Computed values

MoHCp(CO)3 adsorbed on Mo(110) precovered with 11.4 O per nm², 1.75 nm² cell by RPBE//rev-vdW-DF2 (remark: the same calculation in rev-vdW-DF2 missed its lab check on clean surfaces; a bond is so stretched that an adsorbate may be little more than its pieces; it may split as it lands; an adsorbed state may be short-lived; the layer has a lower arrangement that the search missed) => E_ads − E_ads(clean surface), positive if weaker 2.50 eV
(0001)-oriented wurtzite-phase ZnO, surface-hydroxylated to 5.6 bridging OH groups/nm², surface O atom (bonded to H and 2 Zn; 0.2 Å above the adsorbate-free surface's top heavy atom) beside intact adsorbed SiMe2(NMe2)2, θ = 0.92 nm⁻² by HSE06 ΔSCF on r2SCAN+rVV10 geometries (remark: its lab check passed, but had no case like this; the slab has an unscreened polarization field; the slab's own field lowers the top's lines by roughly 0.2 eV against the substrate's; a bond of the surface opens) => O 1s core ionization energy (relative to the vacuum level of the surface with no adsorbate, calibrated using one experimental peak) 533.77 eV, O 1s chemical shift referenced to the substrate's own O 1s line 0.65 eV
α-cristobalite SiO2(101) with 4.9 single silanols per nm², reaction Y-O-H* + SiH(NMe2)3 → Y-O-SiH(NMe2)2* + HNMe2 (next cycle's ligand exchange; following O-H* + YCp3 → O-Y(C5H5)2* + CpH and then O-Y(C5H5)2* + H2O → O-Y(C5H5)(OH)* + CpH and then O-Y(C5H5)(OH)* + H2O → O-Y(OH)2* + CpH; the grafted Y is bonded to three O and one OH of the surface), 1.63 nm² cell by rev-vdW-DF2//r2SCAN+rVV10 (remark: r2SCAN+rVV10 missed its lab check on barriers; a barrierless path may exist; a higher saddle may lie on the way; a surface group had already gained or lost an atom, unlike in the equation; the reference surface relaxed to a lower form; the starting fragment isn't quite the equation's) => reaction barrier with respect to the adsorbed initial state 1.15 eV, energy of the activated complex with the isolated reactants taken as zero 0.02 eV, transition-state energy relative to the adsorbed products 1.08 eV, overall energy barrier including desorption (largest rise from any state to a subsequent one) 1.15 eV
zinc-blende SiGe, Vac_Si-Sn_Ge associate, an ordered alloy, charge -1, spin 1/2, about Cs symmetry, nucleus: Sn with 3 Si at 2.73 Å and 3 Ge at 2.94 to 3.02 Å, part of the defect, 3.02 Å from the atom with the most spin by DD-PBE0 on HSE06 geometries (remark: sensitive to the k-mesh; rough, as it's sensitive to the k-mesh; the isotropic part lacks core polarization) => a_iso(¹¹⁹Sn) 158 MHz, anisotropic ¹¹⁹Sn hyperfine coupling constant b (A∥ = a + 2b) -9.10 MHz
Si(111):H (1 H per top Si) + 5.2 HCl/nm², recoil ejection of SiHCl2 from the surface, individual trajectory after a 4.954 eV surface-normal kick toward the vacuum on SiHCl₂ as a whole, linked to the slab by 1 Si–Si bond, its Si located 2.82 Å below the uppermost atom, 1.15 nm² cell at 0 K by r2SCAN molecular dynamics => local moment μ(SiHCl₂) (within atomic spheres, t = 18.39 fs) 0.00 Bohr magnetons, local moment μ(SiHCl₂) (within atomic spheres, t = 35.99 fs) 0.00 Bohr magnetons, local moment μ(SiHCl₂) (within atomic spheres, t = 57.99 fs) 0.00 Bohr magnetons, local moment μ(SiHCl₂) (within atomic spheres, t = 86.59 fs) 0.00 Bohr magnetons, local moment μ(SiHCl₂) (within atomic spheres, t = 126.19 fs) 0.00 Bohr magnetons, local moment μ(SiHCl₂) (within atomic spheres, t = 220.79 fs) 0.47 Bohr magnetons
indium aluminum phosphide (InAlP₂) (P4̄m2, tetragonal), Bi_In defect by DD-RSH-CAM => 0–0 transition energy for electron capture starting from charge state +1 1.30 eV, reorganisation energy λ for electron capture by a centre of charge +1 0.18 eV, mean phonon energy ħω for electron capture at q = +1 40 meV, lower limit on the Huang–Rhys factor for electron capture by a center of charge +1 4.6, configuration-coordinate crossing-point barrier for electron capture by the +1 charge state 1.72 eV, luminescence peak if a centre of charge +1 captures an electron radiatively 1.12 eV
Nb3Al (Pm-3n), free-standing 0.46 nm diameter [110] nanowire, 7 atoms per repeat, as Al2Nb5, 300 K, current along the wire by r²SCAN (remark: not checked against measurements; magnetic here, unlike the bulk, perhaps spuriously) => ballistic conductance at -0.2 eV relative to the Fermi level 1.07 G₀, ballistic conductance at -0.1 eV relative to the Fermi level 0.264 G₀, ballistic conductance at +0.1 eV relative to the Fermi level 0.182 G₀, ballistic conductance at +0.2 eV relative to the Fermi level 0.548 G₀
amorphous In-Ga-Zn-O (In:Ga:Zn = 3:1:1), O atom (bonded to 3 In; to 3 In and 1 Ga without the defect; 3.40 Å from the defect) at interstitial H (charge +1; as a hydroxyl; nearest metals In at 2.4 Å, Zn at 2.6 Å, In at 2.6 Å, In at 2.9 Å and Ga at 3.0 Å) by r²SCAN (remark: not checked against measurements; a learned potential made the glass; without the cell's charged background, about 0.2 eV higher per unit of positive charge; with the core hole its sign may differ) => O 1s binding energy shift in the initial-state approximation, relative to the O mean in the pristine film 0.12 eV, initial-state chemical shift of the O 1s XPS binding energy from the same atom's defect-free value -0.03 eV
antipolar Pbca phase of HfO₂ with 3.12% cation-site La and 1.56% anion-site H substitution, fully relaxed, single Hf₃₁LaO₆₃H SQS by r²SCAN (remark: not checked against measurements) => theoretical band gap E_g (counting any defect levels) 4.71 eV
reaction H2* + Cl* → HCl* + H* on Al-terminated Al3Ti(110) precovered with 11.4 Cl per nm², surface cell area 1.4 nm² by harmonic transition-state theory on RPBE//rev-vdW-DF2 (remark: the surface itself rearranges; an adsorbed state may be short-lived; the layer rearranges into a lower form than its reference; the layer has a lower arrangement that the search missed; the barrier may be far too high, as the path may not begin at the reactant's lowest pose; the layer rearranges into a higher form than its reference, and a lower one may exist; may include a further rebuilding of the surface; a lower path, on which other bonds change too, may exist; a lower path may have been missed) => log₁₀(k_1/s⁻¹), forward step, per site with θ = 1 for each adsorbed reactant, T = 200 °C -20.1, log₁₀(k_1/s⁻¹), forward step, per site with θ = 1 for each adsorbed reactant, T = 300 °C -15.0, log₁₀(k_1/s⁻¹), forward step, per site with θ = 1 for each adsorbed reactant, T = 400 °C -11.5
Si₃H₈* → SiH₃SiHSiH₃* + H* step on IrSi(011) with Si termination, axes b < a < c, and 5.1 F per nm² preadsorbed, surface cell area 1.57 nm² by RPBE//rev-vdW-DF2 (remark: an adsorbed state may be short-lived; it may split as it lands; the saddle is mainly another motion than the bond's breaking; the reactant is unbound in this method, so this means little) => E_a from the adsorbed reactant 0.13 eV
monoclinic HfO₂, Nᵢ-Zr_Hf associate, charge -1, on the O site with 3 Hf at 2.04 to 2.14 Å, atom: O with 1 N at 1.51 Å, 2 Hf at 2.10 to 2.30 Å and 1 Zr at 2.19 Å, 1.5 Å from the defect by r2SCAN ΔSCF (remark: such values missed their lab check) => O 1s BE shift referenced to the same crystallographic site in the pristine host 1.34 eV, O 1s XPS chemical shift vs. the mean of all oxygen sites in the defect-free crystal 1.09 eV, initial-state component of the oxygen 1s XPS chemical shift, referenced to the same crystallographic site in the defect-free host 1.52 eV, core-hole screening component of the oxygen 1s XPS chemical shift vs. the same crystallographic site in the defect-free crystal -0.18 eV
the reactant complex of the gas-phase ligand exchange RuH2Cl2 + SiH4 → RuH3Cl + SiH3Cl, triplet by ωB97X-D3(BJ) => scissile Ru–Cl bond distance 2.22 Å, ruthenium-chlorine bond order from Mayer analysis for the bond that the reaction breaks 1.04, scissile Si–H bond distance 1.51 Å, silicon-hydrogen bond order from Mayer analysis for the bond that the reaction breaks 0.81, Ru–H distance (bond formed in the reaction) 2.19 Å, MBO(Ru–H) for the bond formed during the reaction 0.14
2% biaxially compressed free-standing ML 2H-WS₂ containing one C_S defect by HSE06 (remark: a lower bound, as the guest's own compounds aren't counted; not checked against measurements) => E_form (neutral), W-rich, C from graphite 2.62 eV, E_form (neutral), S-rich, C from graphite 3.97 eV
Al-Sc compound Al₃Sc (Pm3̄m, cubic), Cu3Au-type (L1_2) structure, compressive loading along [110], other stress components fully relaxed by RPBE => compressive Cauchy stress at a compressive strain of 0.8% 1.38 GPa, compressive Cauchy stress at a compressive strain of 2% 3.60 GPa, compressive Cauchy stress at a compressive strain of 4% 7.77 GPa, compressive Cauchy stress at a compressive strain of 6% 13.0 GPa, compressive Cauchy stress at a compressive strain of 8% 19.3 GPa, compressive Cauchy stress at a compressive strain of 10% 26.4 GPa
SiH(NMe2)3 adsorbed on bare TiN(111), ending in Ti, coverage 1.08 per nm², reacted: split into SiC6H18N3 (on Ti) and H (on Ti), 1 Si-H bond opened by r2SCAN+rVV10 (remark: this method missed its lab check; the slab's magnetism is unchecked; the slab's magnetism is probably much exaggerated; other products may be lower) => energy change on reactive adsorption of the gas-phase molecule (negative if exothermic) -3.87 eV
reactant-side complex on the gas-phase abstraction pathway from Zn(C₂H₅)₂ + Cl to Zn(CH₃CH)(C₂H₅) + HCl, doublet spin state by ωB97M-V//ωB97X-D3(BJ) (remark: not checked against measurements) => ΔH_298 with respect to the isolated reactants -206.1 kJ/mol
Si-on-Hf substitution near the interface between an orthorhombic Hf₀.₅Zr₀.₅O₂(100) overlayer and amorphous SiO₂, interface 1, 6.3 Å deep in orthorhombic Hf₀.₅Zr₀.₅O₂, O coordination 7 by HSE06 (remark: one site in one model; shallow levels aren't counted) => stable charge state with the Fermi level at the VBM of orthorhombic Hf₀.₅Zr₀.₅O₂ 2 e, stable charge state (E_F at CBM of orthorhombic Hf₀.₅Zr₀.₅O₂) -2 e
Si₃H₈* → SiH₃SiHSiH₃* + H* on NiSi₂(111), Si-terminated, 5.2 CH₂CHCH₂ nm⁻² precoverage, surface cell area 1.15 nm² by harmonic transition-state theory on RPBE//rev-vdW-DF2 (remark: the surface itself rearranges; the layer has a lower arrangement that the search missed; the layer rearranges into a lower form than its reference; the search may have missed a lower arrangement of the layer; the barrier may be too low, as DFT didn't follow the whole path) => log10 of the reverse rate coefficient in s⁻¹ per surface site at 300 °C, for unit coverages of the reacting species 10.0
thermal ALD of iridium films on the Ir(100) substrate by sequential exposures to [Ir(acac)3] and HCOOH, doses: 10 Pa for 2 s then 100 Pa for 10 s, with 5 s purges, acac: acetylacetonate by a mean-field microkinetic model on r2SCAN+rVV10//rev-vdW-DF2 (worse than guessing on published processes) (remark: this model missed its lab check; the model has no sink for the precursor's carbon, so any that stays limits growth; saturation is unsure, as dense layers rebuild the surface; no growth of Ir, with solid C favoured; that may be false, as this functional puts deposition too far uphill) => net Ir GPC at 100 °C 0.00 atoms/nm², net Ir GPC at 200 °C 0.00 atoms/nm², net Ir GPC at 300 °C 0.052 atoms/nm²
bare AlN(10-10), etch step CCl4(g) → CCl3 (on 2 Al) + Cl (on 1 Al), where the CCl3 is held only through its Cl, with no bond from its C to the surface (CCl4 breaking its C-Cl bond), 0.93 nm² cell by rev-vdW-DF2//r2SCAN+rVV10 (remark: not checked against measurements; a far lower form of the product probably exists) => reverse activation energy 0.25 eV
ZrCl4 adsorbed on InP(100)-(2×2), ending in P dimers with one H each, coverage 0.72 per nm², intact by r2SCAN+rVV10 => E_def,surf 0.20 eV, adsorbate distortion energy 0.97 eV, interaction energy of the strained adsorbate and surface in the distortion/interaction analysis -2.44 eV, nonlocal dispersion contribution to the adsorption energy -0.46 eV, zero-point energy change upon adsorption (ΔZPE) 0.01 eV, maximum harmonic frequency of the adsorbate 403 cm-1
Ni-for-Si substitution at one site 5.4 Å below the Si-terminated C49-TiSi₂(021) surface, a shortest, c intermediate, b longest axis by RPBE on rescaled rev-vdW-DF2 geometries (remark: the same calculation in rev-vdW-DF2 missed its lab check on pure metals; the real surface would probably be partly covered by its own adatoms; not fully relaxed) => substitutional formation energy referenced to ferromagnetic solid Ni and to solid Si 0.46 eV
an N vacancy near the interface of SiO2 on the polar faces of GaN, 5.9 Å into the GaN from interface 2, the N face, (000-1), of GaN against SiO2, total charge +1, reaction: the N vacancy + H2 → 2 H on its cations by HSE06 (remark: one path at one site in one model; the H2 is bound to the site; not checked against measurements) => forward reaction barrier 0.12 eV, reverse activation energy 1.88 eV, total-energy change from initial to final state -1.76 eV